Formula; Case; Method; Greatest force pulling the Br back [eV/Å]; Rise of the Br at the greatest force [Å]; Angle of its flight from the normal (as the Br comes clear) [degrees]; Kinetic energy of its lateral motion (as the Br comes clear) [eV]; Kinetic energy of the slab (as the Br comes clear) [eV]; Largest displacement in the slab (as the Br comes clear) [Å]
surface obtained by adding 3.4 HBr units per nm² to clean Si(100) with p(2×2) dimer buckling; recoil ejection of Br from the surface, outermost Br atom with 1 Br-Si bond to the surface, 5.01 eV recoil along the outward surface normal, 1.18 nm² cell, 0 K, single trajectory; r²SCAN molecular dynamics; 2.30; 0.75; 21; 0.09; 0.42; 0.35